Simulation summary

Crystal  Case  Method  Remark  ¹⁷O NMR quadrupolar coupling parameter C_Q [MHz]
amorphous In-Ga-Zn oxide (In:Ga:Zn = 4:2:3)  O atom (bonded to 1 In and 3 Zn; 3.93 Å from the defect) at interstitial H (charge -1; as a hydroxyl; nearest metals Ga at 2.2 Å, Zn at 2.2 Å, Ga at 2.5 Å, Zn at 2.6 Å and In at 3.1 Å)  HSE06 on r2SCAN geometries  such values missed their lab check; a learned potential made the glass; metals trap two of the electrons, and in HSE06 such forms are almost never as stable as charge +1; includes a lasting rearrangement of the glass  2.64
glassy InGaZnO$_4$  O atom (bonded to 1 In and 3 Zn; 2.53 Å from the defect) at an O vacancy (charge +2; the missing O was bonded to 2 In, 1 Ga and 1 Zn; nearest metals In at 2.3 Å, Zn at 2.4 Å, In at 2.5 Å, Ga at 2.8 Å and Zn at 3.3 Å)  LAK on r2SCAN geometries  such values missed their lab check; a learned potential made the glass  1.90